Computed values

H-precovered GaN(0001), neutral Sn atom on Ga's site, 75% H coverage of the top-layer atoms, lateral cell area 1.05 nm²; RPBE//r2SCAN+rVV10 (remark: r2SCAN+rVV10 missed its lab check; the polar slab has an unscreened field; the reference has a trapped carrier, so it depends on that one's depth); segregation energy from the fifth atomic layer to a covered site in the top atomic layer (negative if favorable) -0.93 eV; E_seg (atomic layer 5 → threefold site in layer 1, negative = favorable) -1.48 eV; E_seg (atomic layer 5 → 3, negative if favorable) -0.34 eV